Simulation summary

We ran PET-OMat-S (machine-learned potential) on Zr2ZnAl (I4/mmm, no. 139) and found that its ΔH_f is -0.35 eV atom⁻¹.

When RbAgO2 (Cmcm, no. 63) is calculated with PBEsol, the ΔH_f is -0.75 eV atom⁻¹.

We ran LDA on CuPtF6 (R-3, no. 148) (remark: doubtful: it includes the strain energy of another functional's geometry) and found that its ΔH_f is -1.59 eV atom⁻¹.

When HfRh6Al5 (Cmmm, no. 65) is calculated with PBEsol, the ΔH_f is -1.05 eV atom⁻¹.